First-principles data

Mo(NMe2)4 adsorbed on amorphous SiO2 with 4.1 OH per nm² (undissociated, 0.69 molecules/nm²) was studied in r²SCAN+rVV10 (remark: one small patch, and a learned potential made the glass; the surface is metastable, as it has a lower form; at best metastable, as a reacted form is lower in r2SCAN+rVV10), where its min. d(H···N), H-bond with surface O-H as the donor equals 1.60 Å, its largest Mo-N bond length change, adsorbed minus free molecule equals 0.048 Å and its largest C-N bond length change, adsorbed minus free molecule equals 0.017 Å.